Compound	Symmetry	System	Method	Remark	Result
ScCoSn4	I4/mcm	119Sn Mössbauer spectrum	r²SCAN	-	Sn Mössbauer isomer shift with respect to CaSnO3 or SnO2 2.18 mm/s; Sn quadrupole splitting -0.81 mm/s; principal EFG component Vzz at the Sn site 8.69 ×10²¹ V/m²; tin electric field gradient (EFG) asymmetry parameter 0.91
monoclinic monostrontium ruthenate (SrRuO3)	Cm	-	r²SCAN	-	⟨q_Bader⟩(Sr) 1.66 e; ⟨q_Bader⟩(Ru) 1.72 e; ⟨q_Bader⟩(O) -1.13 e
Ti4Ni2P3	Amm2	-	r²SCAN	metallic, and in good metals electrons carry most of the heat	Pugh ratio (K/G) 1.73; compressional wave velocity 7.65 km s⁻¹; shear sound velocity 4.37 km s⁻¹; average sound speed v_avg 4.85 km s⁻¹; Debye temperature TD 613 K; κph,min 1.6 W m⁻¹ K⁻¹
tetragonal Ti5Pd3	P4/mmm	-	r²SCAN	-	minimum Ti–Pd interatomic distance 2.73 Å
orthorhombic Cu3Zn2Al8	Cmmm	-	r²SCAN	-	calculated E_gap 0.0 eV
Hf4NiRh	I422	-	r²SCAN	-	ε′(633 nm) -4.8; dielectric loss factor ε″ at 633 nm wavelength 20
monoclinic W2Fe3Ir4	C2/m	-	r²SCAN	-	number of electrons in occupied 5d states per W atom 4.9; DOS-weighted average of E − EF over occupied W 5d states -3.46 eV; number of electrons in occupied 3d states per Fe atom 6.6; DOS-weighted average of E − EF over occupied Fe 3d states -3.02 eV; number of electrons in occupied 5d states per Ir atom 7.9; DOS-weighted average of E − EF over occupied Ir 5d states -3.67 eV
orthorhombic Hf2Ni3Ga5	Cmc2_1	-	r²SCAN	-	avg. Bader vol. (Hf) 14.0 Å³; avg. Bader vol. (Ni) 14.7 Å³; avg. Bader vol. (Ga) 15.0 Å³
trigonal Ba10Sr6Ca	P-31m	-	r²SCAN	-	number of electrons in occupied 5p states per Ba atom 6.0; DOS-weighted average of E − EF over occupied Ba 5p states -14.70 eV
Mg3Pd20Si6	Fm-3m	-	r²SCAN	-	minimum Pd–Si interatomic distance 2.39 Å; minimum Mg–Pd interatomic distance 2.72 Å
orthorhombic Cs2CN2	Immm	-	r2SCAN + SOC	-	r2SCAN gap with SOC 2.76 eV
cubic NbCo4In	F-43m	-	r²SCAN	-	ε′(633 nm) -1.4; dielectric loss factor ε″ at 633 nm wavelength 23